Formula; Case; Theory; Ground-state Bader charge of Hf [e]; Δq_Bader(Hf) relative to the pristine bulk [e]
m-HfO2; H(i), charge +1, atom: Hf with 7 O at 2.07 to 2.18 Å and 1 H at 2.35 Å, 2.3 Å from the defect; DFT-r2SCAN; 2.64; -0.01